At the r2SCAN+rVV10 level, a polar Pca2_1 Hf₀.₅Zr₀.₅O₂(001) slab between the O faces of two RuO₂(100) electrodes shorted together (8 cation planes thick, ordered alloy, rutile RuO2 strained to fit the film, abrupt single-domain model, polarization counted from cubic fluorite, with 1/2 O removed for each outermost cation at its top interface, polarized away from the top interface, at the interface that the polarization points away from) (remark: not checked against measurements; the film reconstructed here) shows an areal density of Zr(film)–O(electrode) contacts of 6.3 per nm², a length of the shortest contact between zirconium in the film and oxygen in the electrode of 1.99 Å, a mean separation of film Zr and electrode O atoms in contact across the interface of 2.26 Å, an areal density of O(film)–Ru(electrode) contacts of 5.0 per nm², a length of the shortest contact between oxygen in the film and ruthenium in the electrode of 2.00 Å and a mean separation of film O and electrode Ru atoms in contact across the interface of 2.05 Å.